First-principles data

At the harmonic transition-state theory on RPBE//rev-vdW-DF2 level, the reaction chd* → cyclo[CH₂CHCHCHCHCH]* + H* on Ru(0001) precovered with 2.0 CH₂CHCHCH₂ per nm² (1.02 nm² cell, chd: 1,3-cyclohexadiene) (remark: the barrier may be too high, as the path starts above the reactants' lowest state; may be too fast, as any rise to the separated fragments isn't counted) shows a log₁₀ of the forward rate constant kf (s⁻¹) at 200 °C of 10.0, a log₁₀ of the forward rate constant kf (s⁻¹) at 300 °C of 10.5 and a log₁₀ of the forward rate constant kf (s⁻¹) at 400 °C of 10.9.
At the G0W0@r²SCAN + r²SCAN relaxation energies level, a Pt dopant on a Si site (Pt_Si) in orthorhombic CN₄Si₂ in Aea2 (remark: not converged with the cell's size; spin-orbit coupling matters here, and is left out; less sure for a partly filled d or f shell; a charge may not be stable; the carriers may be the host's own; the host's gap may be too narrow; a doubtful quasiparticle; not checked against measurements) shows a (+1/+2) level relative to the valence band maximum of 0.17 eV.
According to r²SCAN-D4//ωB97X-D3(BJ), Br + SiH₃N(CH₃)₂ → HBr + SiH₃N(CH₂)(CH₃) (abstraction, gas phase) has a ΔrH(298 K) of -0.2 kJ mol⁻¹.
At the PBEsol ΔSCF on HSE06 geometries level, an In atom (bonded to 6 O at 2.11 to 2.48 Å; 3.6 Å from the defect's centre; 0.3 Å into the amorphous InGaZnO4 from the interface) at an O vacancy with added H (charge +3; 0.6 Å into the amorphous InGaZnO4 from the interface) in a stack of amorphous SiO2 on amorphous InGaZnO4 (model 2) (remark: atoms' shifts narrowly missed their lab check; one small model of the interface; includes a wider rearrangement of the stack; atoms move off their sites; the passivant doesn't stay bonded at the defect; a final state kept from drawing electrons into an empty level) shows an In 3d core-level shift with respect to the mean binding energy in the interior of a-InGaZnO₄ without the defect of 1.25 eV, an initial-state In 3d CLS vs. the mean line of the defect-free a-InGaZnO₄ interior of 1.12 eV and a total minus initial-state In 3d BE shift, both measured from the mean line inside the amorphous InGaZnO₄ with the defect absent of 0.13 eV.
At the binary-encounter-Bethe (BEB) theory on G0W0 levels//ωB97X-D3(BJ) level, gaseous CFI2 (name: fluorodiiodomethyl radical) (remark: not checked against measurements) shows a total electron ionization cross section at 70 eV of 13.2 Å², a total electron ionization cross section at 100 eV of 12.5 Å², a total electron ionization cross section at 200 eV of 9.53 Å², a total electron ionization cross section at 500 eV of 5.45 Å² and a total electron ionization cross section at 1000 eV of 3.27 Å².
According to ωB97M-V/C-PCM//B3LYP-D4, the aqueous cleavage of the Si-N bond of Si(NH2)F2-N(SiH3)2 (a cluster model of silicon nitride) by OH⁻ with N(CH3)4⁺ (3 further explicit waters, etchant at 1 mol/L, its parts already together, associative path) (remark: this method missed its lab check; in ωB97M-V/SMD it lies below a neighboring minimum, so is no barrier from that side) has a G(TS3, H transfer) − G(isolated reactants) at 25 °C of -10.2 kJ mol⁻¹.
At the HSE06 on r²SCAN geometries level, an O atom (bonded to 2 Ga and 1 Zn; 3.88 Å from the defect) at an O vacancy holding one H (charge -1; as H on metal; the missing O was bonded to 2 In, 1 Ga and 1 Zn; nearest metals Zn at 1.9 Å, In at 2.3 Å, In at 2.3 Å, Ga at 2.5 Å and In at 3.4 Å) in amorphous oxide with a metal composition of In:Ga:Zn = 1:2:1 (remark: such values missed their lab check; a learned potential made the glass; it may ionize in a larger cell; metals trap two of the electrons, and in HSE06 such forms are almost never as stable as charge +1) shows a C_Q(¹⁷O) of 5.10 MHz.
At the HSE06 on r²SCAN geometries level, an O atom (bonded to 4 In; 3.04 Å from the defect) at an O vacancy (charge 0; the missing O was bonded to 2 In and 1 Ga; nearest metals Ga at 1.6 Å, In at 1.9 Å, In at 2.6 Å, Ga at 3.1 Å and In at 3.6 Å) in amorphous In-Ga-O with In:Ga = 2:1 (remark: such values missed their lab check; a learned potential made the glass) shows a C_Q(¹⁷O) of 2.23 MHz.
At the HSE06 on r²SCAN geometries level, a Zn atom (bonded to 2 O; to 3 O without the defect; 1.39 Å from the defect) at an O vacancy with one H 3.2 Å away (charge -1; as H on metal; the missing O was bonded to 3 In and 1 Ga; the metals nearest to the vacant site are Zn at 1.4 Å, In at 1.8 Å, In at 2.3 Å, Ga at 3.0 Å and Ga at 3.5 Å) in amorphous InGaZnO₄ with a low mass density of 5.53 g cm⁻³ (remark: such values missed their lab check; a learned potential made the glass; metals trap two of the electrons, and in HSE06 such forms are almost never as stable as charge +1; includes a lasting rearrangement of the glass) shows a ⁶⁷Zn quadrupole coupling constant (C_Q) of 31.0 MHz.
According to DFT (r2SCAN), near-interface N_O in an a-HfO₂/a-InGa₃Zn₂O₈ stack (0.6 Å into the amorphous InGa3Zn2O8 from interface 1, at a site bonded to 1 Ga + 1 Hf + 1 Zn) (remark: one site in one model; the glass itself may hold the carrier; includes a wider rearrangement of the stack; not converged with the cell's size; an unsure charge correction; the same calculation in HSE06 missed its lab check) has an E(+5/+3) − EV, with EV of amorphous InGa₃Zn₂O₈ of 1.01 eV.
At the RPBE//rev-vdW-DF2 level, CH₃ adsorbed on the PF₃-precovered Si-terminated CoSi₂(111) surface (1.8 PF₃/nm²) (1.12 nm² cell) (remark: the same calculation in rev-vdW-DF2 missed its lab check on clean surfaces) shows a ΔE_ads (negative for stable adsorption) of -1.84 eV and an adsorption energy relative to that on the clean surface (positive = destabilized) of 0.06 eV.
According to r²SCAN+rVV10, a zb-Al₀.₆₇Sc₀.₃₃N supercell whose cation sublattice is 8.33% hafnium and whose anion sublattice is 8.33% carbon (stress-free, one quasi-random Al28Sc16Hf4C4N44 cell) (remark: not checked against measurements) has an energy above the wurtzite phase of 147.1 meV per formula unit.
According to RPBE//rev-vdW-DF2, the reaction chd* → cyclo[CH2CHCHCHCHCH]* + H* on Rh(111) precovered with 3.0 PF3 per nm² (1.01 nm² cell, chd: 1,3-cyclohexadiene) (remark: the saddle is mainly another motion than the bond's breaking) has an Ea from the adsorbed reactant of 0.42 eV.
At the harmonic transition-state theory on r²SCAN+rVV10//rev-vdW-DF2 level, the reaction HI* → H* + I* on Al-terminated θ-CuAl2(001) precovered with 6.8 I per nm² (1.46 nm² cell) (remark: the same calculation in rev-vdW-DF2 missed its lab check on clean surfaces' barriers; the surface itself rearranges; the barrier may be too low, as DFT didn't follow the whole path) shows a log₁₀ of the forward rate constant kf (s⁻¹) at 200 °C of 5.0, a log₁₀ of the forward rate constant kf (s⁻¹) at 300 °C of 6.2, a log₁₀ of the forward rate constant kf (s⁻¹) at 400 °C of 7.1, a log₁₀(k_−1/s⁻¹), reverse step, per site with θ = 1 for each reacting adsorbate, T = 300 °C of 4.6 and a base-10 logarithm of the reaction probability per incident gas molecule at 300 °C, if not blocked by the layer of -6.0.
According to rev-vdW-DF2, a bilayer of PtSSe (Se-Pt-S from the bottom) on PtSSe (S-Pt-Se from the bottom) sliding from AbC AcB to AbC BaC stacking (sites lettered from the bottom, anions in capitals) (remark: not checked against measurements) has an in-plane lattice constant held at the single-layer value of 3.628 angstrom, a change in the electrostatic potential rise from the vacuum below to the vacuum above of -167.8 mV, a switchable vertical polarization in 2D (half the absolute difference in areal dipole density between the two states) of 0.743 pC/m, a 2D elastic tensor component C11 of one layer of 76.7 N/m and a 2D elastic tensor component C12 of one layer of 20.9 N/m.
According to DFT (r2SCAN), an added Co atom in a-Zn₂SiO₄ (charge 0, mean over cells' lowest sites) (remark: this method missed its lab check; a learned potential made the glass; charge or spin leaves the guest in some cells) has a dNN of Co of 1.93 angstrom.